Simulation summary

Calculations on an O atom (bonded to 1 In, 1 Ga and 1 Zn; 3.00 Å from the defect) at an O vacancy (charge 0; the missing O was bonded to 1 Ga and 3 Zn; nearest metals Zn at 1.5 Å, Zn at 1.6 Å, Zn at 1.6 Å, Ga at 2.7 Å and In at 3.5 Å) in non-crystalline In–Ga–Zn oxide with [In]:[Ga]:[Zn] = 1:2:1 with HSE06 on r2SCAN geometries (remark: such values missed their lab check; a learned potential made the glass) yield a quadrupole coupling C_Q of ¹⁷O of 5.56 MHz.
With HSE06 on r2SCAN geometries, we obtain for an O atom (bonded to 3 Ga at 1.81 to 2.06 Å) in amorphous Ga2O3 (defect-free, quenched sample 1) (remark: such values missed their lab check; a learned potential made the glass) a quadrupole coupling C_Q of ¹⁷O of 5.61 MHz.
Calculations on an O atom (bonded to 2 Ga and 1 Zn; 3.06 Å from the defect) at an O vacancy (charge 0; the missing O was bonded to 3 Ga; nearest metals Ga at 1.6 Å, Ga at 1.7 Å, Ga at 2.4 Å, Ga at 2.8 Å and Zn at 3.1 Å) in amorphous Ga-Zn oxide (Ga:Zn = 2:1) with r2SCAN (remark: such values missed their lab check; a learned potential made the glass; includes a lasting rearrangement of the glass; the sign means little, as η is near 1) yield a quadrupole coupling C_Q of ¹⁷O of 4.40 MHz and a field-gradient asymmetry η of 0.96.
Calculations on an O atom (bonded to 2 In, 1 Ga and 1 Zn; 3.57 Å from the defect) at an O vacancy holding two H (charge +2; as one H on metal and a hydroxyl; the missing O was bonded to 1 In, 1 Ga and 1 Zn; nearest metals In at 2.0 Å, Ga at 2.0 Å, Zn at 2.5 Å, Zn at 2.9 Å and Ga at 2.9 Å) in a-InGaZnO4 cooled at a rate of 3 × 10¹² K/s with r2SCAN (remark: such values missed their lab check; a learned potential made the glass; the sign means little, as η is near 1) yield a quadrupole coupling C_Q of ¹⁷O of -2.22 MHz and a field-gradient asymmetry η of 0.90.
With r2SCAN with semicore states, we obtain for an O atom (bonded to 3 In at 2.10 to 2.19 Å) in non-crystalline In–Ga–Zn oxide with [In]:[Ga]:[Zn] = 10:1:1 (defect-free, quenched sample 2) (remark: such values missed their lab check; a learned potential made the glass) a quadrupole coupling C_Q of ¹⁷O of 4.02 MHz.
Calculations on an O atom (bonded to 1 In and 2 Zn; 3.81 Å from the defect) at interstitial H (charge -1; as a hydroxyl; nearest metals Ga at 2.4 Å, In at 2.6 Å, In at 2.7 Å, In at 3.2 Å and In at 3.2 Å) in amorphous In-Ga-Zn oxide (In:Ga:Zn = 2:2:1) with LAK on r2SCAN geometries (remark: such values missed their lab check; a learned potential made the glass; metals trap two of the electrons, and in HSE06 such forms are almost never as stable as charge +1; includes a lasting rearrangement of the glass) yield a quadrupole coupling C_Q of ¹⁷O of 3.80 MHz.
Calculations on an O atom (bonded to 4 In; 3.53 Å from the defect) at interstitial H (charge -1; as a hydroxyl; nearest metals Ga at 2.5 Å, Ga at 2.5 Å, In at 2.5 Å, In at 2.6 Å and In at 2.7 Å) in a-In-Ga-O (cation ratio In:Ga = 3:1) with HSE06 on r2SCAN geometries (remark: such values missed their lab check; a learned potential made the glass; metals trap two of the electrons, and in HSE06 such forms are almost never as stable as charge +1) yield a quadrupole coupling C_Q of ¹⁷O of 3.33 MHz.
Calculations on an O atom (bonded to 1 In and 3 Zn; 2.56 Å from the defect) at an O vacancy holding one H (charge +1; as H on metal; the missing O was bonded to 1 In and 3 Zn; nearest metals In at 1.9 Å, Zn at 2.0 Å, Zn at 2.0 Å, Zn at 2.3 Å and Zn at 3.4 Å) in a-In-Zn-O (cation ratio In:Zn = 1:3) with LAK on r2SCAN geometries (remark: such values missed their lab check; a learned potential made the glass; includes a lasting rearrangement of the glass) yield a quadrupole coupling C_Q of ¹⁷O of -2.08 MHz.
Calculations on an O atom (bonded to 3 In and 1 Ga; 3.51 Å from the defect) at interstitial H (charge -1; as a hydroxyl; nearest metals Ga at 2.5 Å, Ga at 2.6 Å, In at 2.8 Å, Ga at 3.1 Å and Ga at 3.1 Å) in non-crystalline In–Ga–Zn oxide with [In]:[Ga]:[Zn] = 2:1:1 with LAK on r2SCAN geometries (remark: such values missed their lab check; a learned potential made the glass; it may ionize in a larger cell; metals trap two of the electrons, and in HSE06 such forms are almost never as stable as charge +1; includes a lasting rearrangement of the glass) yield a quadrupole coupling C_Q of ¹⁷O of 2.99 MHz.
Calculations on an O atom (bonded to 1 In, 1 Ga and 1 Zn; 3.20 Å from the defect) at interstitial H (charge -1; as a hydroxyl; nearest metals Ga at 2.4 Å, Ga at 2.5 Å, Zn at 2.6 Å, Zn at 2.7 Å and In at 2.8 Å) in non-crystalline In–Ga–Zn oxide with [In]:[Ga]:[Zn] = 1:3:2 with LAK on r2SCAN geometries (remark: such values missed their lab check; a learned potential made the glass; metals trap two of the electrons, and in HSE06 such forms are almost never as stable as charge +1) yield a quadrupole coupling C_Q of ¹⁷O of 2.98 MHz.
Calculations on an O atom (bonded to 4 In; 3.59 Å from the defect) at interstitial H (charge -1; as a hydroxyl; nearest metals Ga at 2.4 Å, In at 2.8 Å, In at 2.9 Å, In at 3.1 Å and Ga at 3.1 Å) in non-crystalline In–Ga–Zn oxide with [In]:[Ga]:[Zn] = 3:2:1 with HSE06 on r2SCAN geometries (remark: such values missed their lab check; a learned potential made the glass; metals trap two of the electrons, and in HSE06 such forms are almost never as stable as charge +1; includes a lasting rearrangement of the glass) yield a quadrupole coupling C_Q of ¹⁷O of 4.79 MHz.
With r2SCAN with semicore states, we obtain for an O atom (bonded to 2 In, 1 Ga and 1 Zn at 1.92 to 2.21 Å) in non-crystalline In–Ga–Zn oxide with [In]:[Ga]:[Zn] = 3:1:1 (defect-free, quenched sample 2) (remark: such values missed their lab check; a learned potential made the glass) a quadrupole coupling C_Q of ¹⁷O of -2.30 MHz.
Calculations on an O atom (bonded to 4 In at 2.11 to 2.29 Å) in a-In-Zn-O (cation ratio In:Zn = 2:1) (defect-free, quenched sample 2) with HSE06 on r2SCAN geometries (remark: such values missed their lab check; a learned potential made the glass) yield a quadrupole coupling C_Q of ¹⁷O of -1.84 MHz.
With LAK on r2SCAN geometries, we obtain for an O atom (bonded to 1 In, 1 Ga and 1 Zn; 2.73 Å from the defect) at an O vacancy holding one H (charge +1; as H on metal; the missing O was bonded to 1 Ga and 2 Zn; nearest metals Ga at 1.8 Å, Zn at 1.9 Å, Zn at 2.3 Å, Zn at 2.6 Å and Ga at 3.3 Å) in non-crystalline In–Ga–Zn oxide with [In]:[Ga]:[Zn] = 1:3:6 (remark: such values missed their lab check; a learned potential made the glass) a quadrupole coupling C_Q of ¹⁷O of 4.13 MHz.
Calculations on an O atom (bonded to 2 In and 1 Ga at 1.85 to 2.22 Å) in a-In-Ga-O (cation ratio In:Ga = 2:1) (defect-free, quenched sample 2) with r2SCAN with semicore states (remark: such values missed their lab check; a learned potential made the glass) yield a quadrupole coupling C_Q of ¹⁷O of 5.79 MHz.
Calculations on an O atom (bonded to 2 In, 1 Ga and 1 Zn; 3.65 Å from the defect) at interstitial H (charge -1; as a hydroxyl; nearest metals Ga at 2.5 Å, Zn at 2.8 Å, In at 2.9 Å, Ga at 3.0 Å and Zn at 3.3 Å) in amorphous In-Ga-Zn oxide (In:Ga:Zn = 1:1:2) with HSE06 on r2SCAN geometries (remark: such values missed their lab check; a learned potential made the glass; metals trap two of the electrons, and in HSE06 such forms are almost never as stable as charge +1; includes a lasting rearrangement of the glass) yield a quadrupole coupling C_Q of ¹⁷O of 1.53 MHz.